Computed values

| crystal | space group | system | method | result | lab value |
|---|---|---|---|---|---|
| CoCr2VO6 | C2 | - | PBE+U | volume 10 Å³ per atom | - |
| ZrVF6 | Fm-3m | - | DFT-PBE | energy of formation -3.3 eV per atom | - |
| ZrTi2N3 | I4/mmm | (001) biaxial strain, ε = -1% | DFT-PBEsol | density of states within about 0.2 eV of the Fermi level 0.376 states/eV per atom; energy relative to the unstrained cell 4.431 meV/atom; mean in-plane stress, positive in tension -7.129 GPa | - |
| Hf4Mo2CN5 | P-3m1 | - | PET-OMAD-S (machine-learned potential) | shear modulus (Hill average) 131.6 GPa; Young's modulus (Hill average) 339.8 GPa; elastic constant C11 454.2 GPa; elastic constant C12 176.4 GPa; elastic constant C13 182.2 GPa; elastic constant C33 454.7 GPa | - |
| GeSc2Se2Te2 | I-4m2 | - | PBE+SOC | calculated band gap 0.3 eV | - |
| Hf2SnGeO8 | Immm | -0.5% biaxial strain in the (100) plane | DFT-PBEsol | volume 12 Å³ per atom | - |
| monoclinic HfO2 | P21/c | -2.25% biaxial strain in the (001) plane, other dimensions held | DFT-PBEsol | calculated band gap 4.0 eV | unstrained HfO2 (monoclinic, P21/c): band gap = 6.0 eV (approximate) |
| WZ InP | - | - | DFT-PBE | elastic Debye temperature 288.9 K | InP (F-43m): Debye temperature = 420 K |